Hg3SeTe2 (space group P-3m1) was studied in DFT (PBEsol), where its theoretical density equals 10.07 g cm⁻³, its mean nearest-neighbour distance equals 2.929 Å, its length of lattice vector a equals 4.169 Å, its lattice parameter c equals 10.25 Å and its average nearest-neighbor distance at the 6-coordinate Hg site equals 2.953 Å. Measurements on AlCu (η, C2/m) find a density of 5.31 g/cm³. Within DFT (PBEsol), the Al-Cu compound AlCu (space group P4/mmm) is found to have a theoretical density of 5.535 g cm⁻³, a mean nearest-neighbour distance of 2.552 Å, a length of lattice vector a of 2.810 Å, a lattice parameter c of 10.32 Å and an average nearest-neighbor distance at the 12-coordinate Al site of 2.787 Å. Within PBE+D3(BJ), AlB3Ga2P6 (space group P3m1) is found to have a theoretical density of 3.285 g cm⁻³, a mean nearest-neighbour distance of 2.192 Å, a length of lattice vector a of 3.209 Å, a lattice parameter c of 21.80 Å and a first-shell ⟨d⟩ at the P site of 2.291 Å. Within DFT (PBEsol), the In-Ni compound InNi3 (space group Pmmm) is found to have a theoretical density of 9.624 g cm⁻³, a mean nearest-neighbour distance of 2.479 Å, a length of lattice vector a of 2.789 Å, a b of 3.325 Å, a lattice parameter c of 5.412 Å and an average nearest-neighbor distance at the 12-coordinate In site of 2.677 Å. the lead hafnium zirconium oxide Pb3HfZr2O9 (space group Cmmm) was studied in DFT (r2SCAN), where its theoretical density equals 8.728 g cm⁻³, its mean nearest-neighbour distance equals 2.195 Å, its length of lattice vector a equals 5.863 Å, its b equals 17.68 Å, its lattice parameter c equals 4.134 Å and its average nearest-neighbor distance at the 6-coordinate Zr site equals 2.081 Å. Within DFT (PBE), the calcium cadmium silicide Ca2Cd3Si (space group R-3m) is found to have a theoretical density of 5.114 g cm⁻³, a mean nearest-neighbour distance of 3.085 Å, a length of lattice vector a of 5.809 Å, a lattice parameter c of 14.85 Å and an average nearest-neighbor distance at the 6-coordinate Cd site of 2.933 Å. Within DFT (PBEsol), the barium titanium niobium oxide Ba2TiNbO6 (space group P4/mmm) is found to have a theoretical density of 6.483 g cm⁻³, a mean nearest-neighbour distance of 2.170 Å, a length of lattice vector a of 4.032 Å, a lattice parameter c of 8.056 Å and an average nearest-neighbor distance at the 6-coordinate Ti site of 2.016 Å. In the lab, Ag2GeS3 (orthorhombic, Cmc21) shows a density of 4.828 g/cm³ (calculated from lattice parameters, X-ray). Within DFT (PBE), Ag2GeS3 (space group Cc) is found to have a theoretical density of 4.645 g cm⁻³, a mean nearest-neighbour distance of 2.337 Å, a length of lattice vector a of 6.848 Å, a b of 12.36 Å, a lattice parameter c of 6.774 Å and a conventional unit cell angle β of 106.4 degrees. Experiment gives Cs2LiLaCl6 (elpasolite, Fm-3m) a density of 3.3 g/cm³ (single crystal, Ce-doped). Within DFT (PBE), CLLC (space group P4/mmm) (P4/mmm order with 33% unlike pairs) is found to have a theoretical density of 2.995 g cm⁻³ and a mean nearest-neighbour distance of 2.903 Å. Zr3CN2 (space group I4/mmm) was studied in DFT (PBEsol), where its theoretical density equals 7.157 g cm⁻³, its mean nearest-neighbour distance equals 2.286 Å, its length of lattice vector a equals 3.245 Å, its lattice parameter c equals 13.83 Å and its average nearest-neighbor distance at the 6-coordinate Zr site equals 2.298 Å. the tantalum titanium nitride Ta4TiN5 (space group P-6m2) was studied in DFT (r2SCAN), where its theoretical density equals 13.15 g cm⁻³, its mean nearest-neighbour distance equals 2.207 Å, its length of lattice vector a equals 2.935 Å, its lattice parameter c equals 14.24 Å and its average nearest-neighbor distance at the 6-coordinate Ti site equals 2.188 Å. Within DFT (PBEsol), Ca2Cd2O3S (space group P4/mmm) is found to have a theoretical density of 5.145 g cm⁻³, a mean nearest-neighbour distance of 2.305 Å, a length of lattice vector a of 3.627 Å, a lattice parameter c of 9.448 Å and an average nearest-neighbor distance at the 6-coordinate Ca site of 2.497 Å.